AuTl2 in I4/mcm / RPBE / mean density of states in a window of roughly ±0.4 eV centred on EF: 0.431 states/eV per atom
PbSn2C3 in P3m1, Al_Sn (site 2 of 2), 1 in 8 / DFT-LDA (remark: doubtful: it includes the strain energy of another functional's geometry) / ΔE_sub: -0.64 eV
ZrVH4 in R-3m / PET-OMat-S (machine-learned potential) / atomic volume: 7.8 Å³ per atom
Co3AlFe2 in P-3m1 / DFT (PBE) / mean density of states in a window of roughly ±0.4 eV centred on EF: 0.511 states/eV per atom / spin polarization near the Fermi level: -23.12 % / maximum local spin moment: 2.744 μB